Calculated properties

Calculations on thermal ALD of CoSi2 on Co/Si-terminated CoSi2(110) from Co(iPr-dad)2, then SiH3Cl (doses: 10 Pa for 2 s then 100 Pa for 10 s, with 5 s purges, iPr-dad: 1,4-diisopropyl-1,4-diazabutadiene) with a mean-field microkinetic model on optB88-vdW//rev-vdW-DF2 (worse than guessing on published processes) (remark: this model missed its lab check; the model has no sink for the precursor's carbon, so any that stays limits growth; saturation is unsure, as dense layers rebuild the surface; no growth of CoSi2, with solid SiC favoured; that may be false, as this functional puts deposition too far uphill) yield a net Co growth per cycle (200 °C) of 0.00 atoms/nm², a net Si growth per cycle (200 °C) of 0.00 atoms/nm², a net Co growth per cycle (300 °C) of 0.00 atoms/nm², a net Si growth per cycle (300 °C) of 0.00 atoms/nm², a net Co growth per cycle (400 °C) of 0.00 atoms/nm² and a net Si growth per cycle (400 °C) of 0.00 atoms/nm².